Simulation summary

crystal	symmetry	theory	result	experimental value
KSrNiSb	Pnma	DFT-HSE06	computed energy gap 0.22 eV	-
Th2FeSb2	Pn-3m	DFT-r2SCAN	magnetic moment per atom 0.00 μ_B/atom	-
Mn2YCaO6	P21/m, No. 11	r2SCAN+U	computed energy gap 0.00 eV	-
FeMn2AsO6	R3, No. 146	PBE0	largest local moment 4.16 Bohr magnetons; μ_0M_s 0.55 T; energy of the lowest non-ferromagnetic order relative to the ferromagnetic state -89 meV per magnetic atom	-
HfTbF7	Imma, No. 74	DFT-PBE	formation energy -3.84 eV atom⁻¹	-
CoNi2K2F9	P3m1, No. 156	r2SCAN+U	largest local moment 3.10 Bohr magnetons; μ_0M_s 0.00 T; energy of the lowest non-ferromagnetic order relative to the ferromagnetic state -113 meV per magnetic atom	-
URuGa5	P4/mmm	DFT-r2SCAN	magnetic moment per atom 0.00 μ_B/atom	-
Co2TaHf2Si3	Cmcm, No. 63	DFT-PBE	ρ_calc 10.43 g/cm^3; energy relative to competing phases 9 meV/atom; atomization energy per atom 6.37 eV atom⁻¹; Fermi-level density of states 0.52 per eV per atom	-
In7Au2Gd	I4/mmm, No. 139	DFT-r2SCAN	computed energy gap 0.00 eV	-
TaAg2KSe4	Ama2, No. 40	r2SCAN+rVV10	V/N 29.1 Å3/atom	-
Co2MgY	Pmma, No. 51	DFT-r2SCAN	largest local moment 1.88 Bohr magnetons; μ_0M_s 0.51 T; spin polarization ratio at the Fermi energy (absolute value) 21 %; energy of the lowest non-ferromagnetic order relative to the ferromagnetic state 6 meV per magnetic atom	-
Be3RhMn2	P63/mmc, No. 194	DFT-r2SCAN	V/N 11.0 Å3/atom	-
ZnEuPBr	R-3m, No. 166	r2SCAN+rVV10	computed energy gap 0.00 eV	-
MgTe	P42/mnm, No. 136	HSEsol	formation energy -0.98 eV atom⁻¹	MgTe (phase not stated): formation enthalpy = -50 kcal/mol (298 K)
In3Mg	Pm-3m, No. 221	DFT-PBE	formation energy -0.05 eV atom⁻¹	-
AlPbF5	P4/nmm, No. 129	DFT-HSE06	computed smallest valence-to-conduction band separation at the same k-point 6.24 eV	-